DFT results

crystal	symmetry	system	theory	result
diamond cubic Si	Fd-3m	interstitial Zn	DD-RSH-CAM	r_min(Zn–Si), charge state q = +2 2.46 Å; r_min(Zn–Si), charge state q = +1 2.46 Å; r_min(Zn–Si), charge state q = 0 2.45 Å
FeSi-type RuSi	-	zinc at an interstitial site (Zn_i)	DD-RSH-CAM	r_min(Zn–Si), charge state q = +2 2.15 Å; r_min(Zn–Si), charge state q = +1 2.15 Å; r_min(Zn–Si), charge state q = 0 2.16 Å
4H-SiC	-	zinc replacing carbon (Zn_C), at the 2b Wyckoff position with 4 Si nearest neighbours, average distance 1.88 Å	DD-RSH-CAM	r_min(Zn–Si), charge state q = -2 2.11 Å; displacement of Zn from the lattice site in charge state -2 0.01 Å